Calculated properties

| Formula | Case | Theory | Remark | Mean travel of the anions relative to the cations [Å] | Effective charge of an anion over its travel [e] |
|---|---|---|---|---|---|
| polar orthorhombic (Pca21) ZrO2 with Nb on 3.12% of the cation sites and N on 1.56% of the anion sites | stress-free, one quasi-random Zr31NbO63N cell, uniform polarization reversal through the tetragonal structure | r2SCAN+rVV10 | - | 0.572 | -1.97 |
| polar Pca2₁ phase of ZrO2 with 3.12 cat.% Zn and compensating vacancies on 1.56% of O sites | stress-free, one quasi-random Zr31ZnO63 cell, uniform polarization reversal with oxygen crossing the cation planes, through Pbcm | r2SCAN+rVV10 | - | 0.710 | -2.00 |
| polar orthorhombic (Pca21) Hf0.5Zr0.5O2 with Sn on 6.25% of the cation sites | stress-free, one quasi-random Hf15Zr15Sn2O64 cell, uniform polarization reversal through the tetragonal structure | r2SCAN+rVV10 | - | 0.561 | -1.95 |
| polar Pca2₁ phase of ZrO2 with 6.25 cat.% Bi and compensating vacancies on 1.56% of O sites | stress-free, one quasi-random Zr30Bi2O63 cell, uniform polarization reversal through the tetragonal structure | r2SCAN+rVV10 | - | 0.518 | -1.96 |
| polar orthorhombic (Pca21) Hf0.5Zr0.5O2 with Y on 6.25% of the cation sites and compensating vacancies on 1.56% of the O sites | (111) film at +1% biaxial strain, one quasi-random Hf15Zr15Y2O63 cell, uniform polarization reversal with oxygen crossing the cation planes, through Pbcm | r2SCAN+rVV10 | - | 0.729 | -2.02 |
| polar orthorhombic (Pca21) HfO2 with Dy on 12.5% of the cation sites and compensating vacancies on 3.12% of the O sites | stress-free, one quasi-random Hf28Dy4O62 cell, uniform polarization reversal through the tetragonal structure | r2SCAN+rVV10 | - | 0.412 | -1.99 |
| polar Pca2₁ phase of Hf0.5Zr0.5O2 with 3.12 cat.% Ca and compensating vacancies on 1.56% of O sites | stress-free, one quasi-random Zr16Hf15CaO63 cell, uniform polarization reversal through the tetragonal structure | r2SCAN+rVV10 | - | 0.530 | -1.96 |
| polar Pca2₁ phase of ZrO2 with 6.25 cat.% Sc and compensating vacancies on 1.56% of O sites | (001) film at 0% biaxial strain, one quasi-random Zr30Sc2O63 cell, uniform polarization reversal through the tetragonal structure | r2SCAN+rVV10 | - | 0.541 | -1.97 |
| wurtzite Al0.67Sc0.33N alloyed with La at 8.33% of the cation sites | (0001) film at -3% biaxial strain, one quasi-random Al28Sc16La4N48 cell, uniform polarization reversal through the layered hexagonal structure | r2SCAN+rVV10 | - | 1.248 | -2.90 |
| polar orthorhombic (Pca21) Hf0.5Zr0.5O2 with Ti on 6.25% of the cation sites | (111) film at -3% biaxial strain, one quasi-random Hf15Zr15Ti2O64 cell, uniform polarization reversal with oxygen crossing the cation planes, through Pbcm | r2SCAN+rVV10 | - | 0.640 | -2.02 |
| polar Pca2₁ phase of HfO2 with 3.12 cat.% Sr and compensating vacancies on 1.56% of O sites | stress-free, one quasi-random Hf31SrO63 cell, uniform polarization reversal with the polar and spacer layers swapping roles | r2SCAN+rVV10 | - | 0.540 | -1.95 |
| polar orthorhombic (Pca21) ZrO2 with Ce on 6.25% of the cation sites | (111) film at 0% biaxial strain, one quasi-random Zr30Ce2O64 cell, uniform polarization reversal with the polar and spacer layers swapping roles | r2SCAN+rVV10 | - | 0.555 | -1.96 |
| wurtzite Al0.83Sc0.17N alloyed with La at 16.7% of the cation sites | stress-free, one quasi-random Al32Sc8La8N48 cell, uniform polarization reversal through the layered hexagonal structure | r2SCAN+rVV10 | - | 1.145 | -2.95 |
| wurtzite GaN with Ca on 8.33% of the cation sites and Si on 8.33% of the cation sites | stress-free, one quasi-random Ga40Ca4Si4N48 cell, uniform polarization reversal through the layered hexagonal structure | r2SCAN+rVV10 | - | 1.284 | -2.98 |
| polar orthorhombic (Pca21) ZrO2 with Si on 6.25% of the cation sites | (111) film at -2% biaxial strain, one quasi-random Zr30Si2O64 cell, uniform polarization reversal with oxygen crossing the cation planes, through Pbcm | r2SCAN+rVV10 | the polar phase is strongly distorted | 0.847 | -2.02 |
| La-doped wurtzite AlN with La on 16.7% of cation sites, confined to alternate (0001) planes | stress-free, Al40La8N48 cell, uniform polarization reversal through the layered hexagonal structure | r2SCAN+rVV10 | - | 1.249 | -2.91 |
| polar orthorhombic (Pca21) Hf0.5Zr0.5O2 with Ti on 3.12% of the cation sites | stress-free, one quasi-random Zr16Hf15TiO64 cell, uniform polarization reversal with oxygen crossing the cation planes, through Pbcm | r2SCAN+rVV10 | - | 0.694 | -2.03 |
| polar Pca2₁ phase of Hf0.5Zr0.5O2 with 6.25 cat.% La and compensating vacancies on 1.56% of O sites | (111) film at +1% biaxial strain, one quasi-random Hf15Zr15La2O63 cell, uniform polarization reversal with oxygen crossing the cation planes, through Pbcm | r2SCAN+rVV10 | - | 0.720 | -2.03 |
| polar orthorhombic (Pca21) Hf0.5Zr0.5O2 with Al on 6.25% of the cation sites and compensating vacancies on 1.56% of the O sites | (001) film at -1% biaxial strain, one quasi-random Hf15Zr15Al2O63 cell, uniform polarization reversal with the polar and spacer layers swapping roles | r2SCAN+rVV10 | - | 0.467 | -2.00 |
| wurtzite GaN with 4.17% Zn and 4.17% Zr on the cation sublattice | stress-free, one quasi-random Ga44Zn2Zr2N48 cell, uniform polarization reversal through the layered hexagonal structure | r2SCAN+rVV10 | - | 1.269 | -2.97 |
| polar orthorhombic (Pca21) Hf0.5Zr0.5O2 with S on 3.12% of the anion sites | stress-free, one quasi-random Hf16Zr16O62S2 cell, uniform polarization reversal with oxygen crossing the cation planes, through Pbcm | r2SCAN+rVV10 | - | 0.615 | -2.05 |
| polar orthorhombic (Pca21) HfO2 with Gd on 6.25% of the cation sites and Ta on 6.25% of the cation sites | stress-free, one quasi-random Hf28Gd2Ta2O64 cell, uniform polarization reversal through the tetragonal structure | r2SCAN+rVV10 | - | 0.571 | -1.95 |
| wurtzite AlN with In on 16.7% of the cation sites | (0001) film at +2% biaxial strain, one quasi-random Al40In8N48 cell, uniform polarization reversal through the layered hexagonal structure | r2SCAN+rVV10 | - | 1.145 | -3.02 |
| wurtzite AlN with In on 8.33% of the cation sites | (0001) film at -1% biaxial strain, one quasi-random Al44In4N48 cell, uniform polarization reversal through the layered hexagonal structure | r2SCAN+rVV10 | - | 1.232 | -2.95 |
| Pca2₁ Hf0.5Zr0.5O2 with 12.5% V on cation sites and 6.25% N on anion sites | stress-free, one quasi-random Hf14Zr14V4O60N4 cell, uniform polarization reversal through the tetragonal structure | r2SCAN+rVV10 | the tetragonal structure is distorted | 0.409 | -1.92 |
| wurtzite Al0.67Sc0.33N alloyed with La at 16.7% of the cation sites | stress-free, one quasi-random Al24Sc16La8N48 cell, uniform polarization reversal through the layered hexagonal structure | r2SCAN+rVV10 | - | 1.042 | -3.00 |
| polar Pca2₁ phase of ZrO2 with 6.25 cat.% Gd and compensating vacancies on 1.56% of O sites | (001) film at +1% biaxial strain, one quasi-random Zr30Gd2O63 cell, uniform polarization reversal with the polar and spacer layers swapping roles | r2SCAN+rVV10 | - | 0.503 | -1.95 |
| polar Pca2₁ phase of ZrO2 with 3.12 cat.% Ca and compensating vacancies on 1.56% of O sites | (111) film at -1% biaxial strain, one quasi-random Zr31CaO63 cell, uniform polarization reversal with the polar and spacer layers swapping roles | r2SCAN+rVV10 | - | 0.550 | -1.98 |
| polar orthorhombic (Pca21) ZrO2 with Lu on 6.25% of the cation sites and Nb on 6.25% of the cation sites | stress-free, one quasi-random Zr28Lu2Nb2O64 cell, uniform polarization reversal through the tetragonal structure | r2SCAN+rVV10 | - | 0.575 | -1.98 |
| polar orthorhombic (Pca21) HfO2 with Y on 3.12% of the cation sites and Ta on 3.12% of the cation sites | stress-free, one quasi-random Hf30YTaO64 cell, uniform polarization reversal through the tetragonal structure | r2SCAN+rVV10 | - | 0.572 | -1.95 |
| polar orthorhombic (Pca21) ZrO2 with Sc on 6.25% of the cation sites and compensating vacancies on 1.56% of the O sites | stress-free, one quasi-random Zr30Sc2O63 cell, uniform polarization reversal with the polar and spacer layers swapping roles | r2SCAN+rVV10 | - | 0.537 | -1.97 |
| Pca2_1 HfO2:Ta with 12.5% Ta and 3.12% charge-compensating vacancies, both on the cation sublattice | stress-free, one quasi-random Hf27Ta4O64 cell, uniform polarization reversal with oxygen crossing the cation planes, through Pbcm | r2SCAN+rVV10 | - | 0.678 | -2.04 |